Computed values

N12 gives YScN₂ (No. 59) (+1.5% biaxial strain in the (001) plane) a volume per atom of 12.9 Å³ per atom. r2SCAN gives Cs₄HgP₂ (No. 166) a volume per atom of 45.4 Å³ per atom. SCAN gives Mg2ZnO3 (P3m1) (remark: doubtful: the cell isn't fully relaxed) a volume per atom of 11.7 Å³ per atom. LDA predicts that BaCaBiF (P4/nmm) has a volume per atom of 28.1 Å³ per atom. r2SCAN predicts that Fe₂Co₃Ge (No. 164) has a volume per atom of 11.6 Å³ per atom. r2SCAN+SOC predicts that YRhP (No. 189) has a volume per atom of 17.1 Å³ per atom. HSE06 predicts that NiZrF6 (Fm-3m) (+0.75% biaxial strain in the (001) plane) has a volume per atom of 16.3 Å³ per atom. PET-OMat-S (machine-learned potential) predicts that Nb3CuRh2 (C2/m) has a volume per atom of 15.7 Å³ per atom. mBEEF predicts that NiAl₂ (No. 11) has a volume per atom of 13.2 Å³ per atom. r2SCAN+SOC predicts that Ta₃ZrVN₅ (No. 156) has a volume per atom of 10.6 Å³ per atom. r2SCAN predicts that Ti₂RhPdGa₂ (No. 187) has a volume per atom of 14.7 Å³ per atom. rVV10 predicts that LiSe₈ (No. 12) has a volume per atom of 26.4 Å³ per atom.